First-principles data

compound, symmetry, theory, result
CoPTe, "Pmn21, #31", r2SCAN, Co 3d electron count per atom (filled states) 7.9; E_F-referenced center of mass of the occupied Co 3d partial DOS -2.42 eV; P 3p electron count per atom (filled states) 3.6; E_F-referenced center of mass of the occupied P 3p partial DOS -4.05 eV; Te 5s electron count per atom (filled states) 1.8; E_F-referenced center of mass of the occupied Te 5s partial DOS -12.51 eV
CaRh2O4, Pnma, r2SCAN, average Ca Bader charge 1.57 e; average Rh Bader charge 1.32 e; average O Bader charge -1.05 e
Ba2PtZn3, "Fmmm, #69", r2SCAN, stiffness coefficient c11 50.8 GPa; stiffness coefficient c12 28.0 GPa; stiffness coefficient c13 28.1 GPa; stiffness coefficient c22 65.5 GPa; stiffness coefficient c23 37.6 GPa; stiffness coefficient c33 66.7 GPa
BaMgZnS3, "Cmcm, #63", r2SCAN, electron density-of-states effective mass 0.56 m_e; conduction band effective density of states N_c at 300 K 1.1e+19 per cm³; CB1–CB2 separation 0.32 eV; m_h 0.97 m_e; hole DOS effective mass 1.1 m_e; effective DOS N_v (T = 300 K) 3e+19 per cm³
Heusler Fe2VGe, -, r2SCAN, position of the reflectivity dip 660 nm; dip reflectivity R_dip 54 %
Sc4C2SbS, "P-6m2, #187", r2SCAN, unscreened Drude plasma frequency ħω_p 3.36 eV; smallest eigenvalue of the unscreened plasma frequency tensor 0.73 eV; energy of the lowest plasmon mode 10.08 eV; solar absorptance at zero transmittance 54 %; visible light transmittance of a 10 nm film 35 %; spectral width of the indefinite-permittivity range 0.02 eV
Ta3AsSe3, "P63/m, #176", r2SCAN, real relative permittivity (n² − k²) at 633 nm 6.9; dielectric loss factor ε″ at 633 nm wavelength 14
Ca5Mn8O13, "R3m, #160", r2SCAN+U, Mn 3d electron count per atom (filled states) 5.2; occupied Mn 3d band center relative to the valence band maximum -2.55 eV; O 2p electron count per atom (filled states) 5.3; occupied O 2p band center relative to the valence band maximum -3.14 eV
Ta2CrB6, "P6/mmm, #191", r2SCAN, unscreened Drude plasma frequency ħω_p 5.65 eV; smallest eigenvalue of the unscreened plasma frequency tensor 5.21 eV; −ε′/ε″ (633 nm) 0.33; solar absorptance at zero transmittance 35 %; visible light transmittance of a 10 nm film 22 %; spectral width of the indefinite-permittivity range 0.00 eV
Rb2CuCl4·2H2O, P42/mnm, r2SCAN shifted to the HSE06 gap, direct-transition absorption onset at α = 1 × 10⁴ cm⁻¹ 3.81 eV; calculated optical absorption onset relative to E_g 0.38 eV; direct-transition absorption onset at α = 10 × 10⁴ cm⁻¹ 3.96 eV; direct-transition absorption coefficient α(589 nm) 0.00 per μm; ideal solar cell efficiency for a 0.5 μm thick absorber with direct absorption only 0.2 %
Na2CeUSe4, "P2/m, #10", r2SCAN+rVV10, average QTAIM atomic volume of Na 9.7 Å3; average QTAIM atomic volume of Ce 21.2 Å3; average QTAIM atomic volume of U 22.6 Å3; average QTAIM atomic volume of Se 38.3 Å3
Rb2Cu3HgF12, "C2/m, #12", r2SCAN, shortest Cu–F distance 1.86 Å; shortest Hg–F distance 2.31 Å; shortest Rb–F distance 2.80 Å
CaSn3Te4, "Cmmm, #65", r2SCAN+rVV10, valence-band separation E_v1 − E_v2 1.65 eV
MgNi4Al3, "P4/mmm, #123", r2SCAN, average QTAIM atomic volume of Mg 5.5 Å3; average QTAIM atomic volume of Ni 18.9 Å3; average QTAIM atomic volume of Al 5.8 Å3
Sr2Fe3O3Se2, "Pbam, #55", r2SCAN shifted to the HSE06 gap, refractive index along the a axis at 589 nm 2.44; index of refraction along b at a wavelength of 589 nm 2.46; index of refraction along c at a wavelength of 589 nm 2.41
OsPS, "P21/c, #14", HSE06, calculated electronic band gap 1.67 eV